Computed values

1. NaTlPbO2 (sodium thallium lead oxide) (C2/m, No. 12): r2SCAN+rVV10 incompressibility 36 GPa
2. ScWIr2B2 (P-62m): r2SCAN meta-GGA incompressibility 284 GPa
3. rock-salt ScS: r2SCAN meta-GGA incompressibility 107 GPa
4. ScPd2Ge (scandium palladium germanide) (Pnma, No. 62): r2SCAN meta-GGA incompressibility 140 GPa
5. NaLiB2O4 (P2_1/c, No. 14): r2SCAN+rVV10 incompressibility 66 GPa
6. Na3AlF6 (P21/c): r2SCAN meta-GGA incompressibility 58 GPa
7. intermetallic V3Ga (Fm-3m, No. 225): DFT (PBE) incompressibility 152 GPa
8. Cs2KSrF6 (cesium potassium strontium fluoride) (Fm-3m, No. 225): r2SCAN meta-GGA incompressibility 27 GPa
9. orthorhombic Cu2GeSe3: r2SCAN+rVV10 incompressibility 71 GPa
10. Ta3Mo2N2 (I4/mmm): r2SCAN meta-GGA incompressibility 297 GPa
11. KNb4O6 (P4/mmm): DFT (PBE) incompressibility 181 GPa
12. Li4Pt2SnSi (lithium platinum tin silicide) (P-4m2, No. 115): r2SCAN meta-GGA incompressibility 97 GPa
13. ZrNiRu2B2 (zirconium nickel ruthenium boride) (Cmmm, No. 65): r2SCAN meta-GGA incompressibility 256 GPa
14. intermetallic ScCuIn (P-62m, No. 189): r2SCAN meta-GGA incompressibility 94 GPa
15. KNi2AlO6 (C2/m): r2SCAN+rVV10 incompressibility 78 GPa
16. KNaSn4As4 (potassium sodium tin arsenide) (P-6m2, No. 187): r2SCAN meta-GGA incompressibility 37 GPa
17. Eu2GaGe3 (europium gallium germanide) (P-3m1, No. 164): r2SCAN meta-GGA incompressibility 56 GPa
18. BaMg3SiN4 (P-1, No. 2): r2SCAN meta-GGA incompressibility 101 GPa
19. RbNaAu2O4 (rubidium sodium gold oxide) (Cmmm, No. 65): r2SCAN+rVV10 incompressibility 45 GPa
20. TaVB2 (tantalum vanadium boride) (Amm2, No. 38): r2SCAN meta-GGA incompressibility 291 GPa
21. intermetallic Rb2In3 (I4/mmm, No. 139): r2SCAN+rVV10 incompressibility 21 GPa
22. intermetallic Gd3AgGa5 (R32, No. 155): r2SCAN meta-GGA incompressibility 75 GPa
23. Li2FeCrO4 (lithium iron chromium oxide) (I-4m2, No. 119): r2SCAN+U incompressibility 149 GPa
24. NeTl2Ca3O4 (R-3m, No. 166): r2SCAN+rVV10 incompressibility 32 GPa
25. Zr2ZnGa6 (Pmmm), no spin: DFT (PBE) incompressibility 90 GPa
26. CsTlHgF6 (P312): r2SCAN+rVV10 incompressibility 25 GPa
27. NaCuO2 (C2/m): r2SCAN+rVV10 incompressibility 78 GPa
28. pyrite-type SiP2: DFT (PBE) incompressibility 110 GPa [experiment: SiP2 (phase not stated): bulk modulus = 128.4 GPa (298 K)]
29. MgSn (P4/mmm): DFT (PBE) incompressibility 45 GPa
30. ScAl(BO3)2 (P312, No. 149): r2SCAN meta-GGA incompressibility 194 GPa
31. Sc3FeC4 (scandium iron carbide) (Immm, No. 71): DFT (PBE) incompressibility 177 GPa
32. Ce3Si (cerium silicide) (Pm-3m, No. 221): r2SCAN meta-GGA incompressibility 49 GPa